First-principles data

AM05 gives Sr2TiBiO6 (R-3) a calculated bandgap energy of 0.00 eV. PBEsol gives NbWPtCu (Pmm2) (at 4 GPa) a calculated bandgap energy of 0.00 eV. PBE0 gives CaSc2O4 (Pnma) (+4.5% uniaxial strain along [010]) a calculated bandgap energy of 5.94 eV. HSE06 predicts that Ag2CuAsS4 (Aem2) has a calculated bandgap energy of 0.00 eV.